First-principles data

DFT (PBE) run on Bi3SbTe6, 2D form, uniaxial ε = +2.4% along the shortest lattice translation finished: E_vac − E_VBM = 5.3 eV
DFT (PBE) run on CoPt2Ni9 in Cmmm, No. 65 finished: net spin moment = 0.7 Bohr magnetons per atom